Calculated properties

Within scalar-relativistic r2SCAN, a single gas-phase pair of neutral H and Pd atoms (lowest state found, a positive value means Pd is the positive end of the dipole) is found to have a dipole moment at a separation of 0.05 Å of 0.31 D, a dipole moment at a separation of 0.07 Å of 0.31 D, a dipole moment at a separation of 0.1 Å of 0.36 D, a dipole moment at a separation of 0.125 Å of 0.40 D, a dipole moment at a separation of 0.15 Å of 0.42 D and a dipole moment at a separation of 0.2 Å of 0.43 D.

Within ωB97M-V without VV10//ωB97X-D3(BJ), gaseous MoO2H (name: hydridodioxomolybdenum) is found to have a dipole moment μ of 3.68 D.